{"formula": "Rh5Sn7", "sg": "I4mm", "xc": "r²SCAN", "N(EF) with SOC [per eV per atom]": 0.36}
{"formula": "La2Pt4ZnAs3", "sg": "P-4m2", "xc": "r²SCAN", "N(EF) with SOC [per eV per atom]": 0.47}
{"formula": "Al2 Li2 Pd1 Pt1 Sc2", "sg": "P-4m2", "xc": "r²SCAN", "N(EF) with SOC [per eV per atom]": 0.71}
{"formula": "Ca2Au7Sn", "sg": "P-4m2", "xc": "r²SCAN", "N(EF) with SOC [per eV per atom]": 0.35}